Simulation summary

formula, space group, theory, compression modulus [GPa]
AgAu, #166, PBEsol, 148
Ba2O5Tl2, #46, MACE-MPA-0 (machine-learned potential), 72
Co2GaGe, #225, PBEsol, 191
Ag2Al3Cu3Ni2, #8, PET-OMat-S (machine-learned potential), 113